Task: estimate the r²SCAN result for Zn2TeS in I-42d.
Answer: formation energy from the elements -0.74 eV/atom

Task: estimate the HSE result for FeAlO3 in R-3.
Answer: theoretical smallest direct gap 3.56 eV

Q: What does Boltzmann equation in r2SCAN, with Zn's mass set to 9 give for ordered ZnSnAs0.5P1.5 in C2 (temperature: 300, mass of: Zn, mass: 9.0)?
A: The relative coherence contribution to the lattice thermal conductivity at 300 K (BTE, r2SCAN, one element's mass changed) is 0.23 %, the four-phonon scattering fraction for heat-carrying modes at 300 K from the Boltzmann transport equation with r2SCAN and an altered atomic mass for one element is 6.7 %, the κ-weighted median phonon MFP at 300 K with mass substitution on one element (Boltzmann transport, r2SCAN meta-GGA) is 352.5 nm, the κ_ph,a (300 K, r2SCAN BTE, modified mass for one atomic species) is 23.59 W/mK, the b-axis lattice thermal conductivity at 300 K (BTE, r2SCAN) with the atomic mass of one element changed is 20.96 W/mK and the lattice thermal conductivity along the c axis at 300 K (BTE, r2SCAN, one element's mass modified) is 23.03 W/mK.

Q: What does r²SCAN give for a (211)-oriented YPdAu2 surface in P4/mmm?
A: The work function φ is 3.90 eV.

Task: estimate the r²SCAN result for a (11-20)-oriented Mg2ZnP2 surface in P3m1.
Answer: specific surface energy 0.88 J m⁻²

Task: estimate the r2SCAN+rVV10 result for In4SnSb2Se in I-42m.
Answer: ρ_calc 5.56 g/cm^3, ΔE vs. competing phases 31 meV atom⁻¹ and cohesion energy 3.03 eV/atom

Q: What does r2SCAN, by a search for non-collinear orders give for D019 Mn3Ga in P63/mmc?
A: The M_tot (noncollinear) is 0.00 μB per formula unit.

Q: What does derived from AMSET without the carriers' screening of phonons (r2SCAN's bands fitted to HSE06's, with spin-orbit coupling), and from the phonons' Boltzmann equation (r2SCAN) give for Cu2CdGeSe2S2 in C2?
A: The peak n-type ZT at 600 K with the lattice thermal conductivity scaled from 300 K is 0.224.

Q: What does r²SCAN give for V2Mn3Ga in Cmmm?
A: The CIELAB a* − b* is 0.0.

Task: estimate the r2SCAN+rVV10 result for a (001)-oriented Ca5Au4 surface in P2_1/c.
Answer: specific surface energy 0.84 J m⁻²

Task: estimate the r2SCAN+rVV10 result for Na5CuI4 in I4/mmm.
Answer: formation energy from the elements -1.00 eV/atom

Task: estimate the r²SCAN result for the (110) surface of Zr5O2N in C2/c.
Answer: specific surface energy 1.84 J m⁻²